DFT results

According to RPBE at r²SCAN's lattice, Si_Ga in gallium(III) arsenide (+1 charge state, T_d symmetry) has a mean Si–As distance over 4 neighbors of the defect Si atom in a 64-site cell with one k-point of 2.393 Å.